crystal & space group & system & functional & remark & result \\
\hline
CsH4MnO2F4 & C2/c & Va_H⁰ (site 2 of 2), 24-atom cell & DD-RSH-CAM & doubtful & computed widest gap near the Fermi level 7.272 eV \\
ScZrSnC & P-3m1 & Nb_Sc, 1 in 8 & PET-OMAD-S (machine-learned potential) & - & substitution energy 0.04 eV \\
YCo4Sn6 (001) surface & I-42m & 4.6 Å film & r2SCAN meta-GGA & - & mean distance to the nearest neighbour 2.601 Å; distance between the film's outermost nuclei 4.088 Å; shortest distance between two atoms 2.467 Å \\
ordered TiMoSe3.5Te0.5 & Pm & - & r2SCAN-L & - & density of states within about 0.4 eV of the Fermi level 0.609 states/eV per atom \\
hexagonal gadolinia & P-3m1 & Na_Gd, 25% Na & DD-r2SCANH & doubtful: the k-mesh, or the interpolation on it, may be too coarse & computed gap between filled and empty levels 0.379 eV \\
Y2SSeH2 & P-3m1 & - & PET-OMAD-S (machine-learned potential) & - & energy of formation -1.58 eV per atom \\
KAg3Te2 & C2/m & (110) surface, 13.0 Å film & DFT (PBEsol) & - & computed smallest direct gap 0.693 eV \\
CoCu & R3m & Au_Cu (site 4 of 4), 25% Au & PBEsol+DMFT & - & largest lasting moment of a d shell in the paramagnet 1.076 μB; largest instantaneous moment of a d shell 1.681 μB \\
Pd5NiGeSi2 (010) surface & Amm2 & 16.9 Å film & HSE03 & doubtful: it includes the strain energy of another functional's geometry & surface energy 1.44 J/m² \\
PbCuAsF & P4/nmm & - & r2SCAN+SOC & - & density of states within about 0.4 eV of the Fermi level 0.327 states/eV per atom \\
Ta3NiS6 & P6322 & Ni_S⁰, 40-atom cell & DFT (PBEsol) & - & density of states within about 0.4 eV of the Fermi level 0.532 states/eV per atom; spin polarisation near the Fermi level 0.30 %; net spin moment of the cell 3.071 μB; largest spin moment on one atom 0.717 μB \\
C14 Mg2Lu (10-10) surface & P63/mmc & 5.1 Å film & r2SCAN meta-GGA & - & density of states within about 0.2 eV of the Fermi level 1.090 states/eV per atom \\
Y2MnS4 & Cmc21 & As_S (site 4 of 4), 1 in 16 & HSE06 hybrid DFT & not the ground state & computed widest gap near the Fermi level 0.804 eV; computed gap between filled and empty levels 0.804 eV; net spin moment of the cell 19 μB; largest spin moment on one atom 4.563 μB \\
VWTaC3 & P3m1 & - & r2SCAN meta-GGA & - & density of states within about 0.4 eV of the Fermi level 0.477 states/eV per atom \\
Ca2CoNiN2 & P42/mnm & P_N, 1 in 8 & r2SCAN meta-GGA & doubtful & lattice constant a 5.121 Å; lattice constant c 7.150 Å; mean distance from the doped site to its 2 nearest neighbours 1.991 Å; change in volume per atom 6.284 % \\
Ta5Cu & C2/m & - & HSE06 hybrid DFT & - & density of states within about 0.2 eV of the Fermi level 0.665 states/eV per atom \\
ordered Cd0.25Hg0.75S0.25Te0.75 & Pmm2 & Ga_Cd, 1 in 4 & MS0 & doubtful: it includes the strain energy of another functional's geometry & substitution energy 0.62 eV \\
Ba4LaRu3O12 & R-3m & - & r2SCAN+rVV10 & not the ground state & density of states within about 0.4 eV of the Fermi level 0.257 states/eV per atom; spin polarisation near the Fermi level -89.85 %; largest spin moment on one atom 1.163 μB \\
ordered Ge0.75Si0.25 (010) surface & Pmm2 & 6.5 Å film, hydrogen-capped & HSE12s & - & computed smallest direct gap 1.570 eV \\
La2PtSn2 & C2/m & - & DFT (PBEsol) & - & energy of formation -0.97 eV per atom \\
CaY2SnN & P4/mmm & - & HISS & - & density of states within about 0.4 eV of the Fermi level 0.337 states/eV per atom \\
InAl2P2Sb & I-4m2 & - & mBEEF & - & energy of formation -0.41 eV per atom \\
Ca2PtAl3 & R-3m & Mg_Ca, 6.25% Mg & r2SCAN meta-GGA & - & density of states within about 0.4 eV of the Fermi level 0.408 states/eV per atom \\
MgCdZn2Te4 & P3m1 & - & DFT-LDA & - & hole mass (harmonic mean over directions) 0.222 m_e \\